Calculated properties

## triclinic Ta<sub>3</sub>NbN<sub>4</sub>O<sub>4</sub> (#1)
PET-OMat-S (machine-learned potential) results
energy of mixing from TaNO and NbNO in the P21/c structure: 0.394 meV/atom